Simulation summary

[HSE06 on r²SCAN+rVV10 geometries] a free-standing (001) film of 2 cation layers cut from monoclinic (P21/c) Hf0.5Zr0.5O2, Hf and Zr in alternate planes, with 2 H2O taken up on each face per 27 Å² cell (remark: not checked against measurements; sensitive to the arrangement of H; the k-mesh can miss a band edge): electron affinity (from the bulk band edge, face with the higher vacuum level) = 1.74 eV, electron affinity (from the bulk band edge, face with the lower vacuum level) = 1.49 eV
[one-shot HSE06 on r²SCAN+rVV10 orbitals and geometries] vacuum-separated HfO2 (101) slab containing 5 cation planes and constructed from the tetragonal structure (space group P42/nmc), indexed with a = 3.6 Å, b = 3.6 Å, c = 5.2 Å, coverage of 4 HF per 45 Å² on each surface (remark: not checked against measurements; it may have no barrier to the lower form; sensitive to the arrangement of H; only metastable; the k-mesh can miss a band edge): electron affinity (from the bulk band edge, face with the higher vacuum level) = 1.02 eV, electron affinity (from the bulk band edge, face with the lower vacuum level) = 0.97 eV
[r²SCAN+rVV10] vacuum-separated ZrO2 (101) slab containing 5 cation planes and constructed from the tetragonal structure (space group P42/nmc), Miller indices referred to a 3.6 × 3.6 × 5.2 Å cell, under +1.5% biaxial strain, clean surfaces (remark: not checked against measurements; it may have no barrier to the lower form; only metastable; the k-mesh can miss a band edge): electron affinity (from the bulk band edge, mean of both faces) = 2.92 eV